Calculated properties

With r2SCAN+rVV10, we obtain for Cu3HgMg3O8Sb (R-3m, no. 166) a net spin moment of 0.00 μB/atom.

Calculations on boron at the silicon position (B(Si)) in Ac3N11Si6 (P4bm, no. 100) with r2SCAN, against HSE06's band edges yield a defect donor level below the conduction band edge of 3.97 eV, a boron acceptor binding energy relative to the top of the valence band of 0.77 eV and a deepest defect transition level, from the nearer of the VBM and CBM of 0.77 eV.

Calculations on AgInS4Si (I-4, no. 82) with DFT (r2SCAN) yield a theoretical Eg of 2.23 eV.

With the study of doping limits (r2SCAN, against HSE06's band edges), we obtain for Ba6Lu2Al4O15 (P2/c) an n-type doping limit (E_CBM − EF) of 0.32 eV and a p-type dopability limit above the valence band edge of 1.08 eV.

With DFT (r2SCAN), we obtain for Ge2NbZr2 (010) (Cmmm, no. 65) an E_vac − EF of 4.54 eV.

Calculations on Ga2Se5 (C2/m, no. 12) with r2SCAN+rVV10 yield a V/N of 24.9 Å^3/atom.

Calculations on Ta3Co3GaSn2 (Imm2) with DFT (r2SCAN) yield a shear modulus of 82 GPa and a modulus of elasticity of 214 GPa.

With r2SCAN+rVV10, we obtain for CuMg2RhSb2 (110) (I-42d, no. 122) an E_vac − EF of 4.32 eV.

Calculations on the (01-12) surface of TiV4MoO9 (P321) with DFT (r2SCAN) (remark: on the second side of (01−12), with the saddle 0.04 eV below the gas) yield a r2SCAN activation energy for H2 dissociation from the gas phase of 0 eV.

With DFT (r2SCAN), we obtain for the (111) surface of VCoB3 (Cmcm) (no spin) a surface formation energy of 2.64 J m-2.

Calculations on SrCu2O2 (I41/amd) with DFT (r2SCAN) yield a V/N of 14.6 Å^3/atom.

Calculations on a hydrogen interstitial defect (H(i)) in La4NaPd15 (R-3m, no. 166) with DFT (r2SCAN) yield a binding energy Eb of one inserted H atom of 0.53 eV, a relaxation volume of one H interstitial of 3.5 Å³ and a total magnetic moment of the cell with one extra H atom relative to the pristine cell of 0.00 μ_B.

With DFT (r2SCAN), we obtain for Al4Cu6S8Se8Zn7 (100) (P1, no. 1) a surface formation energy of 0.49 J m-2.

With DFT (r2SCAN), we obtain for InO6WY (P2/c, no. 13) a crystal density of 7.31 g/cc and a cohesive energy of 6.20 eV atom⁻¹.

With DFT (r2SCAN), we obtain for IrRu3 (Pm-3m, no. 221) a bulk modulus of 347 GPa.

With r2SCAN+U, we obtain for Ni4O8Sr (0001) (R-3m, no. 166) a surface formation energy of 0.82 J m-2.

Calculations on O7W2 (I-4, no. 82) with DFT (r2SCAN) yield an E_f of -2.04 eV atom⁻¹.

With DFT (r2SCAN), we obtain for K2O3Si (Cmcm, no. 63) a crystal density of 2.59 g/cc, a decomposition energy ΔEd (compound minus competing phases) of 20 meV per atom and a cohesive energy of 5.00 eV atom⁻¹. In the lab, K2O3Si (orthorhombic) shows a density of 2.417 g/cm³.

With DFT (r2SCAN), we obtain for Al8CaCu6O24Pb (Pm-3, no. 200) a theoretical Eg of 0.95 eV.

With DFT (r2SCAN), we obtain for BiO4Sc (I41/a, no. 88) a crystal density of 5.40 g/cc and a cohesive energy of 4.97 eV atom⁻¹.

Calculations on ILu4Ni3Si3 (P-6m2, no. 187) with DFT (r2SCAN) yield a crystal density of 8.52 g/cc, a decomposition energy ΔEd (compound minus competing phases) of 23 meV per atom, a cohesive energy of 5.12 eV atom⁻¹ and a DOS at the Fermi level of 0.26 per eV per atom.

Calculations on C3TaTi2 (130) (Immm, no. 71) (slab: large) with BEEF-vdW, on RPBE's structures yield a ΔE_ads of H* (DFT, BEEF-vdW) of -0.10 eV.

Calculations on silver at the cadmium position (Ag(Cd)) in CdP2Si (Pca21, no. 29) with r2SCAN+rVV10, against HSE06's band edges yield a deepest defect transition level, from the nearer of the VBM and CBM of 0.59 eV, a defect donor level below the conduction band edge of 2.10 eV and a silver acceptor ionization energy of 0.59 eV.

With the study of doping limits (r2SCAN+rVV10, against HSE06's band edges), we obtain for Br6Mg2Ru (R-3, no. 148) a p-type dopability limit above the valence band edge of -0.80 eV and an n-type doping limit (E_CBM − EF) of 2.38 eV.

Calculations on BaGeNaO6Ta (110) (F-43m, no. 216) with DFT (r2SCAN) yield a surface formation energy of 1.11 J m-2.

With DFT (r2SCAN), we obtain for Cs5Ge3 (102) (C2, no. 5) an E_vac − EF of 1.59 eV.

With DFT (r2SCAN), we obtain for As2CaO6 (C2/c, no. 15) a shear modulus of 23 GPa and a modulus of elasticity of 59 GPa.

Calculations on NbS48Ti10V17 (001) (C2/m, no. 12) with DFT (r2SCAN) yield a surface formation energy of 0.27 J m-2.

With DFT (r2SCAN), we obtain for BaMg2N2 (P-3m1, no. 164) a crystal density of 4.53 g/cc, a decomposition energy ΔEd (compound minus competing phases) of 80 meV per atom and a cohesive energy of 3.76 eV atom⁻¹.

With r2SCAN, against HSE06's band edges, we obtain for a hydrogen interstitial defect (H(i)) in AlBeCuHgTe4 (I-4, no. 82) a defect donor level below the conduction band edge of 0.92 eV, an acceptor CTL w.r.t. VBM of 0.81 eV, a deepest defect transition level, from the nearer of the VBM and CBM of 0.81 eV and a formation energy of H_i⁺ at the VBM of 1.04 eV.

With DFT (r2SCAN), we obtain for NiPd3Pt2 (P4/mmm, no. 123) a bulk modulus of 212 GPa.

With r2SCAN+rVV10, we obtain for AlBe6Cd8LiTe16 (100) (P-4, no. 81) a surface formation energy of 0.47 J m-2.